First-principles data

With r2SCAN, we obtain for NbAuSn₂ (#144) a formation enthalpy of -0.14 eV/atom.
With r2SCAN, we obtain for Ba₃SrCu₂Se₄ (#121) a formation enthalpy of -1.73 eV/atom.
Calculations on Cr5B4 (Immm) with r2SCAN yield a formation enthalpy of -0.33 eV/atom.
Calculations on TiTaB₄ (#71) with r2SCAN yield a formation enthalpy of -0.94 eV/atom.
With r2SCAN, we obtain for La4NiZr2N7 (Immm) a formation enthalpy of -1.45 eV/atom.
With r2SCAN+rVV10, we obtain for InAl₃Bi₄ (#215) a formation enthalpy of 0.01 eV/atom.
With rev-vdW-DF2, we obtain for AuPS₄ (#2) a formation enthalpy of -0.14 eV/atom.
With r2SCAN+rVV10, we obtain for Sc2Au3P4 (R-3m) a formation enthalpy of -0.56 eV/atom.
With r2SCAN+U, we obtain for Zn₈Fe₂O₁₁ (#3) a formation enthalpy of -1.59 eV/atom.
Calculations on Sc₂SbTe₃ (#164) with r2SCAN+rVV10 yield a formation enthalpy of -1.15 eV/atom.
Calculations on CuPd₂F₆ (#14) with r2SCAN yield a formation enthalpy of -1.54 eV/atom.
Calculations on Mg3Mn2N4 (C2/c) with r2SCAN yield a formation enthalpy of -0.67 eV/atom.
Calculations on Hf₂Te₅ (#164) with r2SCAN+rVV10 yield a formation enthalpy of -0.82 eV/atom.
With r2SCANh, we obtain for Sm₂O₃ (#167) a formation enthalpy of -3.71 eV/atom. When Sm2O3 (phase not stated) is measured, the formation enthalpy is -433.9 kcal/mol (298 K, combustion calorimetry).
With r2SCAN, we obtain for Y₂HfSi (#129) a formation enthalpy of -0.47 eV/atom.
Calculations on NaFeAlH₆ (#149) with r2SCAN yield a formation enthalpy of -0.20 eV/atom.
Calculations on GeSbAsSe₅ (#160) with r2SCAN+rVV10 yield a formation enthalpy of -0.15 eV/atom.
With r2SCAN, we obtain for Lu₂FeCoC₂ (#47) a formation enthalpy of -0.36 eV/atom.
Calculations on Ga₂SiO₃ (#36) with r2SCAN yield a formation enthalpy of -1.91 eV/atom.
Calculations on CaSc₂Ni (#26) with r2SCAN yield a formation enthalpy of -0.23 eV/atom.
Calculations on SrMg3In (P63mc) with r2SCAN yield a formation enthalpy of -0.20 eV/atom.
With r2SCAN, we obtain for Fe₃Al₂Ge (#194) a formation enthalpy of -0.14 eV/atom.
Calculations on Bi2ZrO6 (P312) with r2SCAN yield a formation enthalpy of -1.87 eV/atom.
With r2SCAN, we obtain for Ni₃N (#182) a formation enthalpy of 0.03 eV/atom.
With r2SCAN+rVV10, we obtain for NaMoAsS (Pm) a formation enthalpy of -0.74 eV/atom.
Calculations on WBC (#62) with r2SCAN yield a formation enthalpy of 0.08 eV/atom.
Calculations on Sr4TaP (P-3m1) with r2SCAN yield a formation enthalpy of -0.46 eV/atom.
With r2SCAN+rVV10, we obtain for ZnGa₂HfS₆ (#12) a formation enthalpy of -1.14 eV/atom.
Calculations on Y₃BiO₆ (#36) with r2SCAN+rVV10 yield a formation enthalpy of -3.20 eV/atom.
Calculations on Be₇C₂N₂ (#139) with r2SCAN yield a formation enthalpy of -0.65 eV/atom.
Calculations on Al₂HfN₃ (#164) with r2SCAN yield a formation enthalpy of -1.45 eV/atom.
Calculations on Sc₂ZrO₅ (#36) with r2SCAN yield a formation enthalpy of -3.79 eV/atom.